Ti2H5 (R-3m); r²SCAN; magnetic moment 0.00 μB/atom
InMg₃ (#139); r²SCAN; magnetic moment 0.00 μB/atom
GaLiPo₂ (#33); r2SCAN+rVV10; magnetic moment 0.00 μB/atom
Ba₂H₂I₃Na (#44); r²SCAN; magnetic moment 0.00 μB/atom
AlBiCl₄Se (#82); r2SCAN+rVV10; magnetic moment 0.00 μB/atom
Heusler LiNi₂Sn; r²SCAN; magnetic moment 0.00 μB/atom
GaLiO₄Ti (#91); r²SCAN; magnetic moment 0.00 μB/atom
O₅Sb₄ (#119); r²SCAN; magnetic moment 0.00 μB/atom
HfSeTe (#156); r2SCAN+D4; magnetic moment 0.00 μB/atom
Na₂O₂ (#194); r2SCAN+rVV10; magnetic moment 0.00 μB/atom
Br₂Pb₃Se₂ (#166); HSE06+D3; magnetic moment 0.00 μB/atom
Br₂ClK (#129); r2SCAN+rVV10; magnetic moment 0.00 μB/atom
BeSe₂Zn (#8); HSE; magnetic moment 0.00 μB/atom
Bi₂InPSe₃ (#156); r2SCAN+rVV10; magnetic moment 0.00 μB/atom
AcHLiSb (#156); r²SCAN; magnetic moment 0.00 μB/atom
B₂H₂O₇P₂ (#15); r²SCAN; magnetic moment 0.00 μB/atom
GdH₄Os (#20); r²SCAN (remark: the magnetic order is undecided); magnetic moment 1.18 μB/atom
B₂HLi₆ (#187); r²SCAN; magnetic moment 0.00 μB/atom
double perovskite Ca₂O₆WZn; r²SCAN; magnetic moment 0.00 μB/atom
3R-ZrCl2 (R3m); r2SCAN+D4; magnetic moment 0.00 μB/atom
PdPtIn4 (P4/mmm); r²SCAN; magnetic moment 0.00 μB/atom
ordered BiSI₀.₅Br₀.₅ (#25); r2SCAN+rVV10; magnetic moment 0.00 μB/atom
hexagonal GaMnNi; r²SCAN; magnetic moment 1.33 μB/atom
SeSn₃Ti₅ (#193); r²SCAN; magnetic moment 0.00 μB/atom